With r2SCAN+U, we obtain for CaMnF6 (space group R-3) (remark: the magnetic order is undecided) a magnetic moment of 0.38 μB per atom.

With r2SCAN meta-GGA, we obtain for trigonal Ti₂GeO₆ (space group P3̄1m) a magnetic moment of 0.00 μB per atom.

With HSE06 hybrid DFT, we obtain for TiGe4O10 (space group P-1) a magnetic moment of 0.00 μB per atom.

With r2SCAN meta-GGA, we obtain for TiVI6 (space group P-31m) a magnetic moment of 0.00 μB per atom.

With r2SCAN meta-GGA, we obtain for ThCoSi2 (space group Cmcm) a magnetic moment of 0.00 μB per atom.

With HSE06 hybrid DFT, we obtain for tetragonal In₃ScS₆ (space group I4₁/amd) a magnetic moment of 0.00 μB per atom.

Calculations on orthorhombic VSnO₄ (space group Cmmm) with HSE06 hybrid DFT (remark: the magnetic order is undecided) yield a magnetic moment of 0.17 μB per atom.

With HSE06 hybrid DFT, we obtain for monoclinic Ba₂Sb₂O₅ (space group P2₁/m) a magnetic moment of 0.00 μB per atom.